DFT results

| crystal | symmetry | case | method | result |
|---|---|---|---|---|
| CoCuInAl | P4mm | - | LDA | density of states within about 0.2 eV of the Fermi level 0.511 states/eV per atom; mean Fermi velocity 4.341 10⁵ m/s; spin polarisation near the Fermi level -5.14 %; largest spin moment on one atom 0.348 μB |
| CoNiSi | P3m1 | on the lattice of PtNiSi | PBE | net moment 0.22 μB per atom |
| NiPtAg₂Cu₄ | P4/mmm | - | vdW-DF | density of states within about 0.4 eV of the Fermi level 0.393 states/eV per atom |
| Hf2Co3Pt3B2 | P4mm | - | PBE | volume 13.5 Å³ per atom |